Ir (iridium) [Fm-3m, #225], decohesion at a (111) layer of molybdenum atoms substituting for iridium, 1 Mo per 4 primitive in-plane unit cells (planar density 3.91 × 10¹⁴ cm⁻²), electrically neutral cell, fracture plane between layers 2.22 Å apart, Mo inside the crystal before fracture by r2SCAN → Bader charge of Mo 1.18 e, shortest Mo-Ir distance 2.713 Å, expansion normal to the sheet 0.05 Å
2H-WS2 [P63/mmc], interstitial H, net spin 0 μB at charge +1 and 1 μB at charge 0, in a metastable form at charge +1 by HISS (remark: one vibration describes it poorly; such barriers missed their lab check, and real ones can be far lower) → classical capture barrier from the configuration-coordinate curves (hole capture at charge 0) 0.17 eV
amorphous In-Zn mixed oxide with a molar In-to-Zn ratio of 1:5, O atom (bonded to 1 In and 2 Zn; to 1 In and 3 Zn without the defect; 1.50 Å from the defect) at an O vacancy holding two H (charge +2; as one H on metal and a hydroxyl; the missing O was bonded to 4 Zn; nearest metals Zn at 1.7 Å, Zn at 2.0 Å, Zn at 2.2 Å, Zn at 2.6 Å and In at 3.1 Å) by r2SCAN (remark: not checked against measurements; a learned potential made the glass; includes a lasting rearrangement of the glass; without the cell's charged background, about 0.2 eV higher per unit of positive charge; with the core hole its sign may differ) → initial-state O 1s binding-energy shift (relative to its element's mean in the defect-free film) -0.07 eV, initial-state O 1s binding-energy shift (relative to the same atom without the defect) -0.04 eV
the reaction CH2C(O)CHC(O)O* + O* → CHC(O)CHC(O)O* + OH* on Pt(111) by r2SCAN+rVV10//rev-vdW-DF2 (remark: the same calculation in rev-vdW-DF2 missed its lab check) → activation barrier from the separately adsorbed reactants 1.72 eV
monoclinic HfO2 [P21/c], Mg on Hf's site next to a vacancy of O, on the O site with 3 Hf neighbours at a mean 2.08 Å, net spin 1 μB at charge +1 and 0 μB at charge 0 by HISS (remark: one charge is never the lowest (negative U); such barriers missed their lab check, and real ones can be far lower) → classical capture barrier from the configuration-coordinate curves (electron capture at charge +1) 2.27 eV, Marcus capture barrier (electron capture at charge +1) 2.17 eV
rutile SnO2 [P42/mnm], Mn on Sn's site, charge 0, spin 3/2, about D2h symmetry, nucleus: Sn with 6 O at 2.05 to 2.08 Å, 3.15 Å from the atom with the most spin, mean of 2 alike by r2SCAN on HSE06 geometries → net spin on the atom (in its Voronoi cell) 0.007 electrons
amorphous In-Ga oxide (In:Ga = 1:1), In atom (bonded to 5 O; 2.46 Å from the defect) at an O vacancy (charge 0; the missing O was bonded to 3 In and 1 Ga; nearest metals Ga at 1.5 Å, In at 2.0 Å, In at 2.4 Å, In at 2.5 Å and Ga at 3.5 Å) by r2SCAN (remark: such values missed their lab check, which had only other elements; a learned potential made the glass) → quadrupole coupling C_Q of ¹¹⁵In -323 MHz, field-gradient asymmetry η 0.76
amorphous In-Zn mixed oxide with a molar In-to-Zn ratio of 5:1, In atom (bonded to 6 O; 3.78 Å from the defect) at an O vacancy (charge 0; the missing O was bonded to 4 In; nearest metals In at 1.9 Å, In at 1.9 Å, In at 2.3 Å, In at 2.4 Å and In at 3.8 Å) by LAK on r2SCAN geometries (remark: such values missed their lab check, which had only other elements; a learned potential made the glass; it may ionize in a larger cell; the sign means little, as η is near 1) → quadrupole coupling C_Q of ¹¹⁵In -153 MHz